formula; system; theory; remark; result
SiO2 (amorphous, 4.1 surface F per nm²); "surface Si atom (bonded to 4 O, and to N of the adsorbate; 3.0 Å below the adsorbate-free surface's top heavy atom) beside intact adsorbed imidazole, adsorbed at a surface density of 0.69 × 10¹⁴ per cm²"; HSE06 ΔSCF on r2SCAN+rVV10 geometries; "its lab check passed, but had no case like this; one small patch, and a learned potential made the glass; the surface is metastable, as it has a lower form"; "silicon 2p3/2 ionisation energy referred to the adsorbate-free surface's vacuum level after calibration against a single measured line 109.28 eV; Si 2p3/2 binding energy shift relative to the substrate peak -0.29 eV"
β-Si3N4(0001) surface with 6.0 NH2 and 6.0 NH groups per nm²; Si atom (bonded to 3 Cl and Si) of intact adsorbed Si2Cl6, adsorbed at a surface density of 0.67 × 10¹⁴ per cm²; HSE06 ΔSCF on r2SCAN+rVV10 geometries; its lab check passed, but had no case like this; "silicon 2p3/2 ionisation energy referred to the adsorbate-free surface's vacuum level after calibration against a single measured line 106.76 eV; Si 2p3/2 binding energy shift relative to the substrate peak 2.08 eV"
clean CoSi2(111) with the surface stacking sequence Si/Co/Si; "surface Si atom (bonded to 3 Co and 2 Si, and to C of the adsorbate; level with the adsorbate-free surface's top heavy atom; one of 2 alike) beside reacted hexafluorobutadiene (split into C4F5 (on Co and Si) and F (on Si)), adsorbed at a surface density of 0.91 × 10¹⁴ per cm²"; PBEsol ΔSCF on r2SCAN+rVV10 geometries; "its lab check passed, but had no case like this; other products may be lower"; "Si 2p3/2 core-electron binding energy (CEBE) from E_F on a scale anchored to one measured line 99.19 eV; Si 2p3/2 binding energy shift relative to the substrate peak -0.39 eV"
silicon (100) surface in the 2×1 reconstruction with one chlorine atom bonded to each dimer atom; "surface Si atom (bonded to Cl and 3 Si; 1.9 Å below the adsorbate-free surface's top heavy atom; one of 2 alike) beside reacted GaEt3 (split into C4H10ClGa (with Cl from the slab, with no bond to the surface) and C2H5 (on Si)), adsorbed at a surface density of 0.85 × 10¹⁴ per cm²"; HSE06 ΔSCF on r2SCAN+rVV10 geometries; "its lab check passed, but had no case like this; other products may be lower"; "silicon 2p3/2 ionisation energy referred to the adsorbate-free surface's vacuum level after calibration against a single measured line 105.95 eV; Si 2p3/2 binding energy shift relative to the substrate peak 0.88 eV"
bare C54-TiSi2(001); "surface Si atom (bonded to 2 Si and 4 Ti, and to Pt of the adsorbate; level with the adsorbate-free surface's top heavy atom; one of 2 alike) beside reacted Pt(MeCp)Me3 (split into C3H9Pt (on Si and Ti) and C6H7 (on Ti)), coverage 0.64 per nm²"; PBEsol ΔSCF on r2SCAN+rVV10 geometries; "its lab check passed, but had no case like this; the thin slab distorts; the surface is metastable, as it has a lower form; other products may be lower"; "Si 2p3/2 core-electron binding energy (CEBE) from E_F on a scale anchored to one measured line 99.47 eV; Si 2p3/2 binding energy shift relative to the substrate peak 0.31 eV"
bare, unpassivated NiSi(010) (space group No. 62, Pnma setting, b shortest); "surface Si atom (bonded to 4 Ni and Si, and to I of the adsorbate; level with the adsorbate-free surface's top heavy atom; one of 2 alike) beside intact adsorbed SiH2I2, adsorbed at a surface density of 0.89 × 10¹⁴ per cm²"; PBEsol ΔSCF on r2SCAN+rVV10 geometries; "its lab check passed, but had no case like this; the thin slab distorts; the surface is metastable, as it has a lower form; partly dissociated, with a bond stretched by over 18%; at best metastable, as a reacted form is lower"; "Si 2p3/2 core-electron binding energy (CEBE) from E_F on a scale anchored to one measured line 99.83 eV; Si 2p3/2 binding energy shift relative to the substrate peak 0.07 eV"
Si0.5Ge0.5(100)-(2×1), with one H on each dimer atom; "surface Si atom (bonded to 3 Ge, and to C of the adsorbate; level with the adsorbate-free surface's top heavy atom) beside reacted CH2 (turned into CH3 (with H from the slab, on Si)), coverage 0.82 per nm²"; PBEsol ΔSCF on r2SCAN+rVV10 geometries; "one random arrangement of the alloy; other products may be lower"; "silicon 2p3/2 ionisation energy referred to the adsorbate-free surface's vacuum level after calibration against a single measured line 104.30 eV; Si 2p3/2 binding energy shift relative to the substrate peak 0.22 eV"
bare, unpassivated (110) RuAl; Si atom (bonded to 4 F, and to 2 Ru of the surface) of intact adsorbed SiF4, adsorbed at a surface density of 1.00 × 10¹⁴ per cm²; RPBE ΔSCF on r2SCAN+rVV10 geometries; "its lab check passed, but had no case like this; partly dissociated, with a bond stretched by over 18%; at best metastable, as a reacted form is lower"; Si 2p3/2 core-electron binding energy (CEBE) from E_F on a scale anchored to one measured line 101.79 eV
bare α-Al2O3(0001); Si atom (bonded to 3 H and N) of intact adsorbed SiH3(NiPr2), coverage 0.73 per nm²; HSE06 ΔSCF on r2SCAN+rVV10 geometries; "its lab check passed, but had no case like this; at best metastable, as a reacted form is lower"; silicon 2p3/2 ionisation energy referred to the adsorbate-free surface's vacuum level after calibration against a single measured line 106.43 eV
bare Mo(110) surface; Si atom (bonded to C and 3 Cl) of intact adsorbed Si(nPr)Cl3, adsorbed at a surface density of 0.89 × 10¹⁴ per cm²; PBEsol ΔSCF on r2SCAN+rVV10 geometries; "its lab check passed, but had no case like this; at best metastable, as a reacted form is lower"; Si 2p3/2 core-electron binding energy (CEBE) from E_F on a scale anchored to one measured line 102.65 eV